Simulation summary

At the PBE level, Pt3PdGeSi3 in Pm shows a near-Fermi-level density of states (DOS, window half-width ≈ 0.4 eV) of 0.253 states/eV per atom.